DFT results

- Ta3B2 (space group P4/mbm), (201) surface: r2SCAN adsorption energy of N by r2SCAN -1.99 eV
- skutterudite Co2Ge3Se3, spin-restricted: r2SCAN+rVV10 density 6.74 g/cm³, cohesive energy 4.12 eV/atom; vs experimental value: CoGe1.5Se1.5 (alloy, rhombohedral, R-3): density = 6.643 g/cm³ (X-ray density)
- Li3Cr3TiO8 (space group R-3m): r2SCAN+U net magnetic moment 0.0 μB/atom
- SrTiGeO5 (space group P21/c): r2SCAN bulk modulus 115 GPa